DFT (PBE) run on Pb3S2Se(110) (I4/mmm), 12.2 Å thick film finished: electron affinity χ = 3.34 eV
DFT (PBEsol) run on B4N3P (Cm), O_{N} center (site 2 of 3), on 1 of 15 sublattice sites finished: substitution energy = 0.22 eV
DFT (PBE) run on Li6HgAg (P4/mmm) finished: N(E) within ~0.4 eV of EF = 0.416 states/eV per atom
revTPSS run on W2MoN3 (R32), V_{N}⁰ center, 24 atoms/cell finished: N(E) within ~0.4 eV of EF = 0.446 states/eV per atom
DFT (PBEsol) run on GaIn2As2Sb(11-20) (P3m1), 8.6 Å thick film finished: mean NN distance = 2.575 Å, distance between the top and bottom atomic planes of the slab = 7.690 Å, smallest interatomic separation = 2.441 Å
DFT (PBEsol) run on rock-salt InN, V_{In}⁰ center, 32 atoms/cell (remark: doubtful: the moment doesn't fit the electron count, so bands are partly filled on this k-mesh) finished: total magnetization of the cell = 2.552 μB, maximum site-projected spin moment = 0.168 μB
DFT-LDA run on Ge4Si3C (P3m1), Mn_{Si} center (site 1 of 3), dopant: Mn, 8.33% finished: N(E) within ~0.4 eV of EF = 0.173 states/eV per atom, spin polarization near the Fermi level = 10.36 %, total magnetization of the cell = 3.416 μB, maximum site-projected spin moment = 2.943 μB
DFT (r2SCAN) run on Pt2ThSi2 (Immm), Si_{Pt}⁰ center, -1.2% biaxial (100) strain, 25-atom supercell, elemental reference states (remark: doubtful: it includes the strain energy of another functional's geometry) finished: defect formation energy = 1.93 eV
PET-OMat-S (machine-learned potential) run on PbCdSe2 (Pmn21), (100) surface, 8.1 Å film finished: surface energy γ = 0.14 J m-2
PET-OMAD-S (machine-learned potential) run on AuAsTe2 (P3m1) (remark: doubtful: it relaxed to a cell whose proportions differ from the given one's by over 8%) finished: average volume per atom = 28.9 Å³/atom
DFT (r2SCAN) run on NbTaC2 (P4/mmm), Hf_{Nb} center, on 1 of 8 sublattice sites finished: N(E) within ~0.4 eV of EF = 0.327 states/eV per atom
DFT (PBE) run on bcc Ta finished: Voigt-Reuss-Hill Poisson ratio ν_VRH = 0.354, polycrystalline P-wave velocity = 4.133 km/s, polycrystalline transverse sound velocity = 1.964 km/s, ΘD (elastic) = 249.8 K [measured: Poisson's ratio 0.35 (bcc, soft annealed), longitudinal speed of sound 4.113 km/s (298 K, quasi-isotropic), transverse speed of sound 2036 m/s (293 K), Debye temperature 230 K (bcc, calorimetric)]
DFT (PBEsol) run on zinc-blende SiGe (F-43m), Bi substituting for Si, 3.7% Bi finished: a-axis lattice constant = 5.580 Å, avg. dopant–NN distance (4 neighbors) = 2.673 Å, ΔV/V (per-atom volumes) = 1.243 %
DFT-LDA run on NiRuGe2(100) (P21), 14.3 Å thick film (remark: doubtful: it includes the strain energy of another functional's geometry) finished: surface energy γ = 1.95 J m-2
DFT (PBEsol) run on MoW3 (P21/m) finished: N(E) within ~0.2 eV of EF = 0.492 states/eV per atom
SevenNet-0 (machine-learned potential) run on rock-salt TaC (Fm-3m), neutral O interstitial, 32-atom cell, Ta-rich finished: defect formation energy = 0.60 eV